Task: estimate the rev-vdW-DF2//r2SCAN+rVV10 result for tricarbonyl(2,3-dimethylbutadiene)ruthenium adsorbed on a full inhibitor layer of ethanol (bound by EtOH → C2H5O* + ½ H2; 5.7 per nm²) on clean Ru(0001) (1.57 nm² supercell) (remark: not checked against measurements).
Answer: molecular adsorption energy (negative if bound) -0.37 eV

Q: What does binary-encounter-Bethe (BEB) theory on Hartree-Fock orbitals with an ωB97M-V threshold give for gaseous TiCl2(NEtMe) (name: dichloro(ethylmethylamido)titanium) (remark: not checked against measurements; Hartree-Fock's electronic state may differ from DFT's)?
A: The peak total electron-impact ionization cross section is 19.1 Å² and the electron energy at the peak of the ionization cross section is 76 eV.

Q: What does r2SCAN with HSE06 band edges give for the point defect Ru(i) in alpha-Ge (remark: a lower state may be missing; a further charge may be stable; this method missed its lab check)?
A: The highest stable charge is 0.00 e and the lowest stable charge is -1 e.

Q: What does r2SCAN+rVV10 give for the reaction H2O(g) → OH* + H* (dissociative adsorption; OH goes to the In atom and H to the P atom) at the two atoms of one dimer (bare In and bare P) on clean (2×4)-reconstructed (001) surface of InP with mixed dimers (2.77 nm² surface cell)?
A: The Bader charge of the reacting In atom at the transition state is 0.70 e, the Bader charge of the reacting P atom at the transition state is -0.77 e, the Bader charge of the reacting O atom at the transition state is -1.17 e and the Bader charge of the reacting H atom at the transition state is 0.19 e.

Task: estimate the r2SCAN+rVV10 result for the band of the Si-O stretch of OH bonded to Si (mixed with the bend of OH bonded to Si; motion of the slab's own bonds; 4 modes per cell) at the reacting site before the step O-H* + Si(nPr)(OMe)3 → O-Si(nPr)(OMe)2* + MeOH on α-cristobalite SiO2(101) with a single-silanol density of 4.9 nm⁻² (cell area 1.6 nm²) (remark: not checked against measurements).
Answer: infrared intensity (per cell, field normal to the surface) 430 km/mol

Q: What does r2SCAN+rVV10 give for ZnO:Mg (4.17 cat%), layered hexagonal structure with the layers fixed flat (cell and ions relaxed to zero stress, single Zn46Mg2O48 SQS cell) (remark: not checked against measurements)?
A: The energy relative to the wurtzite phase is 99.9 meV per formula unit.

Q: What does r²SCAN give for an O atom (bonded to 2 Ga and 1 Zn; 2.99 Å from the defect) at interstitial H (charge -1; as a hydroxyl; nearest metals Ga at 2.4 Å, Zn at 2.5 Å, Ga at 2.5 Å, Zn at 2.7 Å and Zn at 2.8 Å) in non-crystalline InGaZnO4 formed by cooling at 3 kelvin per picosecond (remark: such values missed their lab check; a learned potential made the glass; it may ionize in a larger cell; metals trap two of the electrons, and in HSE06 such forms are almost never as stable as charge +1; includes a lasting rearrangement of the glass)?
A: The quadrupole coupling C_Q of ¹⁷O is 5.38 MHz and the field-gradient asymmetry η is 0.40.

Q: What does a collision-limit estimate on r2SCAN-D4//PBE0-D3(BJ) give for the gas-phase reaction [GaCl2(OAc)]2 → 2 GaCl2(OAc) (remark: not checked against measurements)?
A: The log10 of an upper bound on the high-pressure rate constant in s⁻¹ (200 °C) is 9.3, the log10 of an upper bound on the high-pressure rate constant in s⁻¹ (300 °C) is 11.3 and the log10 of an upper bound on the high-pressure rate constant in s⁻¹ (400 °C) is 12.7.

Task: estimate the optB88-vdW//rev-vdW-DF2 result for SiF3CH3 on Si-terminated C54-TiSi2(111) (remark: the same calculation in rev-vdW-DF2 missed its lab check).
Answer: adsorption energy (negative if bound) -0.36 eV and formation energy (against CH4(g), SiH4(g), HF(g) and H2(g)) -4.38 eV

Q: What does rev-vdW-DF2 give for Mo(cyclo[C(CHCH3)CHCHCHCHCH]) adsorbed at the (321) face of Mo?
A: The shortest bond from adsorbate Mo to surface Mo is 2.55 Å, the shortest bond from adsorbate C to surface Mo is 2.31 Å, the longest C-C bond length within the adsorbate is 1.53 Å and the longest Mo-C bond length within the adsorbate is 2.38 Å.

Q: What does ωB97M-V//ωB97X-D3(BJ) give for the gas-phase dissociative ionization e⁻ + NiF(acac) → NiF⁺ + acac + 2 e⁻ (acac: acetylacetonato) (remark: not checked against measurements)?
A: The thermochemical threshold energy at 0 K is 13.41 eV.

Task: estimate the r2SCAN+rVV10 result for aluminum-doped tetragonal Hf0.5Zr0.5O2 (space group P42/nmc) with Al on 6.25% of its cation sites and compensating vacancies on 1.56% of its O sites (film constrained in plane to the (111) net of the polar phase, biaxially strained by 0%, own lowest-energy orientation, alloy modeled by one Hf15Zr15Al2O63 SQS) (remark: not checked against measurements; the tetragonal cell is distorted, and is tetragonal only on average).
Answer: computed band gap (counting any defect levels) 4.55 eV

Task: estimate the HSE result for the oxygen vacancy after SH addition in the near-interface region of an all-amorphous SiO2-on-InGaZnO4 stack (model #2) (in the amorphous InGaZnO4, 0.5 Å away from interface 1) (remark: one site in one model; includes a wider rearrangement of the stack; a lower structure may be missing; the passivant doesn't stay bonded at the defect; not checked against measurements).
Answer: passivation reaction energy (negative if exothermic) exchanging atoms with orthorhombic S8 and H2 molecules (Fermi level at mid-gap of amorphous InGaZnO4) -1.34 eV and passivation reaction energy (negative if exothermic) from H2S, releasing 1/2 H2 (Fermi level at mid-gap of amorphous InGaZnO4) -0.91 eV

Task: estimate the r2SCAN+rVV10 result for a free-standing (010) film of 12 cation layers cut from θ (C2/m) Al2O3 (indexed on a 11.8 × 2.9 × 5.6 Å cell, bare) (remark: not checked against measurements).
Answer: mean cation Bader charge in cation layer 1 (counted from the face with the higher vacuum level) 2.48 e, mean cation Bader charge in cation layer 2 (counted from the face with the higher vacuum level) 2.49 e, mean cation Bader charge in cation layer 3 (counted from the face with the higher vacuum level) 2.51 e, mean cation Bader charge in cation layer 4 (counted from the face with the higher vacuum level) 2.50 e, mean cation Bader charge in cation layer 5 (counted from the face with the higher vacuum level) 2.50 e and mean cation Bader charge in cation layer 6 (counted from the face with the higher vacuum level) 2.50 e

Task: estimate the r²SCAN result for H2 as a molecular interstitial in an amorphous oxide with cation composition Ga:Zn = 1:5 (averaged over sites bordering voids) (remark: a learned potential made the glass; not checked against measurements).
Answer: lowest single-hop barrier (charge 0, from H2 to one H on metal and a hydroxyl) 0.53 eV and lowest single-hop barrier (charge 0, H2 moves to another place) 0.80 eV

Q: What does HSE give for the Sn(Zn)–v(Zn) center in wurtzite ZnO (charge +2, spin 1, about Cs symmetry, nucleus: Zn with 4 O at 1.97 to 1.98 Å, 3.55 Å from the atom with the most spin, mean of 2 alike) (remark: the isotropic part lacks core polarization)?
A: The principal ⁶⁷Zn hyperfine value (smallest in size) is -0.83 MHz, the principal ⁶⁷Zn hyperfine value (middle in size) is -0.97 MHz and the principal ⁶⁷Zn hyperfine value (largest in size) is -1.08 MHz.